First-principles data

## ordered Mg<sub>0.4</sub>Cd<sub>0.6</sub>Se<sub>0.3</sub>S<sub>0.1</sub>Te<sub>0.6</sub> (C2, #5)
HSE06 hybrid DFT results
energy of mixing from Mg2Cd3Se2Te3 and Mg2Cd3S2Te3 in the I-4m2 structure: 0.482 meV/atom